DFT results

DFT-r2SCAN run on ordered CdGeP0.5As1.5 (C2, no. 5) finished: electron effective mass m* = 0.03 m_0
DFT-PBEsol run on GaRh7 (Fm-3m, no. 225), Zn_Ga defect, site fraction 1/4 finished: average DOS within approximately ±0.4 eV of the Fermi level = 1.036 states/eV per atom